Crystal; Symmetry; System; Method; Valence band maximum below the vacuum level [eV]; experiment
SnO (tin monoxide); #31; isolated sheet, 1L; DFT (LDA); 5.7; SnO (P4/nmm): ionisation energy = 4.65 eV (film, p-type, measured in air, photoelectron spectroscopy in air)
Al6P4SbAs; Cm; (010) surface, 17.9 Å film; DFT-PBEsol; 5.1; -